According to PBEsol, with faces that a learned potential relaxed and DFT didn't, VSiAs in Pnma has a formation energy of a 5 nm nanoparticle from MLIP-relaxed slabs (no DFT relaxation) of -0.289 eV per atom.

According to r²SCAN+rVV10, LaBi15W8O48 in P1 has a mean atomic volume of 13.4 Å3/atom.